Computed values

[r²SCAN] La2Rh4In3 in Cmce, (111) surface: surface energy = 1.2 J/m2
[r2SCANh] Zn16Ti16O47Te in P1, no spin: theoretical band gap = 2.5 eV
[r2SCAN+rVV10] La₄AuI₅ in C2/m: bulk modulus = 23 GPa
[r2SCAN+rVV10] HfZr₂Rh₃ in Cmcm: bulk modulus = 178 GPa
[r2SCAN+rVV10] Hf₄RhCu in Cmmm, (010) facet: work function = 4.3 eV
[r²SCAN] HfO2 in P42/nmc: density = 10.58 g/cm³, energy above competing phases = 49 meV/atom, cohesive energy = 7.80 eV/atom [expt.: HfO2 (monoclinic, P21/c): cohesive energy 7.81 eV per atom (atomization enthalpy at 298 K, thermochemical cycle); HfO2 (tetragonal, P42/nmc): density 10 g/cm³]
[r²SCAN] Zr₆Rh₇Al₁₆ in Fm3̄m: volume = 16 Å³/atom
[r2SCAN, harmonic] ErTiGe in P4/nmm: lowest optical phonon at Γ (negative if imaginary) by r2SCAN = 89 cm⁻¹, highest phonon at Γ without the LO shift by r2SCAN = 260 cm⁻¹, lowest phonon among the waves that double the cell (negative if imaginary) by r2SCAN = 54 cm⁻¹, most imaginary phonon (negative, or 0 if there is none) by r2SCAN = 0 cm⁻¹, top of the phonon spectrum by r2SCAN = 264 cm⁻¹, mean phonon frequency by r2SCAN = 159 cm⁻¹
[HSE06] calcite-type GaBO₃: theoretical least direct gap = 6.31 eV
[r²SCAN] Fe₉Co₇ in Pm3̄m, Gaᵢ (remark: with the framework broken): binding energy of one added Ga atom = -5.94 eV
[r2SCAN+rVV10] MgRuGe in P4/nmm: bulk modulus = 108 GPa
[HSE06] LaBi₃Se₆ in P2₁/m: theoretical least direct gap = 1.58 eV